{"formula": "low-density a-InGaZnO₄ model with ρ = 5.24 g·cm⁻³", "case": "Zn atom (bonded to 4 O; 3.73 Å from the defect) at an O vacancy (charge +2; the missing O was bonded to 1 In, 2 Ga and 1 Zn; nearest metals Ga at 1.9 Å, Ga at 2.0 Å, Zn at 2.1 Å, In at 2.5 Å and Zn at 3.7 Å)", "xc": "r²SCAN", "remark": "not checked against measurements; a learned potential made the glass; includes a lasting rearrangement of the glass; without the cell's charged background, about 0.2 eV higher per unit of positive charge; with the core hole its sign may differ", "initial-state ΔBE(Zn 1s) vs. the Zn mean in the defect-free film [eV]": 0.16, "initial-state contribution to the Zn 1s binding energy shift, referenced to the same atom with no defect present [eV]": 0.33}
{"formula": "amorphous indium zinc oxide with an atomic In:Zn ratio of 1:3", "case": "Zn atom (bonded to 4 O; 2.53 Å from the defect) at interstitial H (charge -1; as a hydroxyl; nearest metals Zn at 2.3 Å, Zn at 2.5 Å, Zn at 2.6 Å, In at 2.7 Å and Zn at 3.0 Å)", "xc": "r²SCAN", "remark": "not checked against measurements; a learned potential made the glass; it may ionize in a larger cell; metals trap two of the electrons, and in HSE06 such forms are almost never as stable as charge +1; without the cell's charged background, about 0.2 eV higher per unit of positive charge; with the core hole its sign may differ", "initial-state ΔBE(Zn 1s) vs. the Zn mean in the defect-free film [eV]": 0.28, "initial-state contribution to the Zn 1s binding energy shift, referenced to the same atom with no defect present [eV]": -0.05}